Simulation summary

CaLa₄Y [P4/mmm, No. 123], (110) slab, 10.4 Å film by HSE06 (remark: doubtful: it includes the strain energy of another functional's geometry) -> E_surf 0.72 J m⁻²